First-principles data

vdW-DF2 run on RuFeSc2 [P4/mmm] (remark: doubtful: it includes the strain energy of another functional's geometry) finished: enthalpy of mixing ΔH_mix from the Pm-3m end members ScFe and ScRu = -5.229 meV atom⁻¹